Simulation summary

We ran r2SCAN meta-GGA on Zr$_6$Rh$_2$Pd (space group No. 140) and found that its ρ is 7.98 g/cc, its cohesive energy E$_c$ is 6.01 eV per atom and its total density of states (TDOS) at E$_F$ is 1.211 per eV per atom.

When YbAsO$_4$ (space group No. 88) is calculated with r2SCAN meta-GGA, the ρ is 7.65 g/cc, the E$_{compound}$ − E$_{competing}$ phases is -248 meV atom⁻¹ and the cohesive energy E$_c$ is 5.11 eV per atom.

We ran r2SCAN meta-GGA on K$_9$Mn$_2$N$_6$ (space group No. 189) and found that its ρ is 2.04 g/cc and its cohesive energy E$_c$ is 2.67 eV per atom.

When LiBaMg (space group Cmcm) is calculated with r2SCAN meta-GGA, the ρ is 2.71 g/cc, the cohesive energy E$_c$ is 1.81 eV per atom and the total density of states (TDOS) at E$_F$ is 0.84 per eV per atom.

We ran r2SCAN meta-GGA on Li$_3$Mn$_4$Fe$_2$Al$_3$ (space group No. 164) and found that its ρ is 4.35 g/cc, its E$_{compound}$ − E$_{competing}$ phases is 142 meV atom⁻¹, its cohesive energy E$_c$ is 3.17 eV per atom and its total density of states (TDOS) at E$_F$ is 0.47 per eV per atom.

We ran r2SCAN meta-GGA on Li5SeS2 (space group P3m1) and found that its ρ is 2.20 g/cc, its E$_{compound}$ − E$_{competing}$ phases is 68 meV atom⁻¹ and its cohesive energy E$_c$ is 3.37 eV per atom.

We ran r2SCAN meta-GGA on LiB4F13 (space group P1) and found that its ρ is 1.94 g/cc, its E$_{compound}$ − E$_{competing}$ phases is 12 meV atom⁻¹ and its cohesive energy E$_c$ is 5.14 eV per atom.

When Cs$_6$Pr$_4$Te$_9$ (space group No. 10) is calculated with GGA-PBE, the ρ is 4.67 g/cc and the E$_{compound}$ − E$_{competing}$ phases is 41 meV atom⁻¹.

When Rb$_3$SrTlSn$_3$ (space group No. 36) is calculated with r2SCAN meta-GGA, the ρ is 4.30 g/cc, the E$_{compound}$ − E$_{competing}$ phases is 57 meV atom⁻¹ and the cohesive energy E$_c$ is 2.36 eV per atom.

We ran r2SCAN meta-GGA on RuGa$_2$ (space group No. 70) and found that its ρ is 9.51 g/cc, its E$_{compound}$ − E$_{competing}$ phases is -66 meV atom⁻¹ and its cohesive energy E$_c$ is 4.43 eV per atom.

We ran r2SCAN+rVV10 on HgAl$_2$Te$_4$ (space group No. 64) and found that its ρ is 5.40 g/cc and its cohesive energy E$_c$ is 3.02 eV per atom. Measurements on HgAl2Te4 (phase not stated) find a density of 5.81 g/cm³ (structure assignment uncertain).

When Li$_2$Mn$_3$Te$_2$O$_{12}$ (space group No. 148) is calculated with r2SCAN meta-GGA, the ρ is 5.14 g/cc, the E$_{compound}$ − E$_{competing}$ phases is 23 meV atom⁻¹ and the cohesive energy E$_c$ is 4.45 eV per atom.

When Ca$_3$Lu$_2$P$_4$ (space group No. 12) is calculated with r2SCAN+rVV10, the ρ is 4.21 g/cc, the E$_{compound}$ − E$_{competing}$ phases is 151 meV atom⁻¹ and the cohesive energy E$_c$ is 4.73 eV per atom.

We ran r2SCAN meta-GGA on CeSi$_2$ (space group No. 191) and found that its ρ is 5.52 g/cc and its cohesive energy E$_c$ is 5.10 eV per atom. Measurements on CeSi2 (body-centred tetragonal, I41/amd) find a density of 5.31 g/cm³.

We ran r2SCAN+U on MnFe$_2$TcO$_6$ (space group No. 146) and found that its ρ is 5.49 g/cc.

We ran r2SCAN meta-GGA on SrO2 (space group P63/mmc) and found that its ρ is 3.99 g/cc and its cohesive energy E$_c$ is 4.50 eV per atom. Measurements on SrO2 (tetragonal, I4/mmm) find a density of 4.78 g/cm³ (298 K).

When Na$_2$Zn$_6$O$_7$ (space group No. 12) is calculated with r2SCAN meta-GGA, the ρ is 4.98 g/cc, the E$_{compound}$ − E$_{competing}$ phases is 50 meV atom⁻¹ and the cohesive energy E$_c$ is 3.62 eV per atom.

When Sc$_2$Hf$_5$O$_{13}$ (space group No. 1) is calculated with r2SCAN meta-GGA, the ρ is 8.77 g/cc, the E$_{compound}$ − E$_{competing}$ phases is 48 meV atom⁻¹ and the cohesive energy E$_c$ is 7.61 eV per atom.

When Sr2Pb2SmCu3O8 (space group P4/mmm, tetragonal) is calculated with r2SCAN meta-GGA, the ρ is 7.60 g/cc and the E$_{compound}$ − E$_{competing}$ phases is 9 meV atom⁻¹.

We ran r2SCAN+rVV10 on Si3Br7 (space group R-3) and found that its ρ is 3.58 g/cc, its E$_{compound}$ − E$_{competing}$ phases is 197 meV atom⁻¹ and its cohesive energy E$_c$ is 3.06 eV per atom.

When SrLu$_2$O$_4$ (space group No. 63) is calculated with r2SCAN+U, the ρ is 8.45 g/cc and the E$_{compound}$ − E$_{competing}$ phases is 33 meV atom⁻¹.

We ran GGA-PBE on Mg$_2$CuAlGe$_2$ (space group No. 115) and found that its ρ is 4.40 g/cc, its E$_{compound}$ − E$_{competing}$ phases is 71 meV atom⁻¹, its cohesive energy E$_c$ is 3.04 eV per atom and its total density of states (TDOS) at E$_F$ is 0.30 per eV per atom.

We ran GGA-PBE on GaPO$_4$ (space group No. 2) and found that its ρ is 3.52 g/cc, its E$_{compound}$ − E$_{competing}$ phases is 37 meV atom⁻¹ and its cohesive energy E$_c$ is 5.17 eV per atom. When GaPO4 (trigonal, P3121) is measured, the density is 3.567 g/cm³.

We ran r2SCAN meta-GGA on NbRuSi (space group No. 46) and found that its ρ is 8.40 g/cc, its E$_{compound}$ − E$_{competing}$ phases is 20 meV atom⁻¹, its cohesive energy E$_c$ is 6.51 eV per atom and its total density of states (TDOS) at E$_F$ is 0.63 per eV per atom.